Simulation summary

beta-gallia (C2/m), Ga_i defect, net spin 1 μB at charge +2 and 0 μB at charge +1 / DD-r²SCAN (remark: one charge is never the lowest (negative U)) / (+2/+1) charge transition level above the VBM 4.34 eV / (+2/+1) charge transition level below the CBM 1.20 eV
monoclinic InAl7N8 (Cm), As_i defect, an ordered alloy / G₀W₀@r²SCAN + r²SCAN relaxation energies (remark: a lower state may be missing; the guest may have taken a host atom's site; an unsure finite-size correction; the host's gap may be too narrow; not converged with the cell's size; not checked against measurements) / (+5/+3) charge transition level above the VBM 1.36 eV